Simulation summary

RPBE//r2SCAN+rVV10 gives the removal of one surface atom as SiCl4(g) on initially adsorbate-free β-Si$_{3}$N$_{4}$(0001) surface in a rearranged configuration, with N atoms replaced at an areal density of 1.3 nm⁻², each by 3 Cl (1.50 nm² cell) (remark: not checked against measurements; a rebuilt layer, which a real surface needn't reach; an upper bound) an energy cost of removal at the easiest site found, with any ligands abstracted from the surface of 7.80 eV. LAK on r2SCAN geometries gives an O atom (bonded to 2 In and 1 Ga; to 2 In and 2 Ga without the defect; 2.46 Å from the defect) at an O vacancy (charge +2; the missing O was bonded to 1 In and 2 Ga; nearest metals Ga at 1.7 Å, Ga at 2.1 Å, In at 2.8 Å, Zn at 3.0 Å and Ga at 3.4 Å) in non-crystalline In–Ga–Zn oxide with [In]:[Ga]:[Zn] = 1:4:1 (remark: such values missed their lab check; a learned potential made the glass) a nuclear quadrupole coupling constant C_Q of ¹⁷O of 3.93 MHz.